| Compound | Space group | Case | lab value | Functional | Remark | Result |
|---|---|---|---|---|---|---|
| tetragonal indium monobismuthide | P4/nmm | - | - | BEEF-vdW | - | DOS within ~0.4 eV of EF 0.352 states/eV per atom |
| Cu3Ru3Ir2 | P-6m2 | 1 + 1 superlattice | - | vdW-DF-C09 | - | theoretical bandgap 0.00 eV |
| orthorhombic CrMnTi4 | Cmmm | 1:1 superlattice | - | DFT-PBEsol | - | mean atomic volume 14.3 A^3/atom |
| tetragonal AgGaSSe | P-4m2 | 2:2 superlattice | - | DFT-PBEsol | - | E_f -0.43 eV per atom |
| MoP | P-6m2 | - | - | AM05 | - | DOS within ~0.4 eV of EF 0.411 states/eV per atom |
| GdInO3 | P3m1 | 1 + 1 superlattice | - | DFT-HSE06 | - | net magnetization 1.40 μB per atom |
| monoclinic AlAs3Ga2InP | Pm | 1:1 superlattice | - | DFT-HSE06 | - | density 4.748 g/cm3; average nearest-neighbor distance ⟨dNN⟩ 2.440 Å; a 5.739 Å; cell parameter along the b axis 4.040 Å; c lattice constant 8.100 Å; conventional-cell β 90.10 degrees |
| hexagonal KO2Sc | P6_3/mmc | - | KO2Sc (α-NaFeO2 type, R-3m): density 3.46 g/cm³ (powder) | DFT-HSE06 | - | density 3.504 g/cm3; average nearest-neighbor distance ⟨dNN⟩ 2.293 Å; a 3.220 Å; c lattice constant 12.25 Å; mean Sc–neighbor distance (6 nearest neighbors) 2.152 Å |
| rhombohedral As2Hg4Sr | R-3m | - | - | DFT-PBEsol | - | mean atomic volume 24.4 A^3/atom |
| orthorhombic Ge2IrNi | Pmc2_1 | 1:1 superlattice | - | DFT-HSE06 | doubtful: it includes the strain energy of another functional's geometry | E_f -0.42 eV per atom |
| monoclinic CoCu2IrPt2 | Cm | 2:2 superlattice | - | DFT-PBEsol | - | E_f 0.03 eV per atom |
| rhombohedral Mo3NbTa2 | R-3m | - | - | HISS | - | theoretical bandgap 0.00 eV |
| cubic AuMgY2 | Fm-3m | - | - | PET-OMat-S (machine-learned potential) | - | E_f -0.44 eV per atom |
| tetragonal S4VZn2 | I-4 | - | - | SCAN | - | net magnetization 0.14 μB per atom |
| trigonal Cs3Rb3Se5Te | P31m | 1:1 superlattice | - | mBJ | - | absorption edge at α = 10 μm⁻¹ 3.641 eV; R(589 nm) 9.847 %; n(589 nm) 1.915; imaginary part of the refractive index at 589 nm 0.006; n(193 nm) 2.000; imaginary part of the refractive index at 193 nm 1.088 |
| trigonal tin ditelluride | P-3m1 | - | - | r2SCAN+D3(BJ) | - | mean atomic volume 30.7 A^3/atom |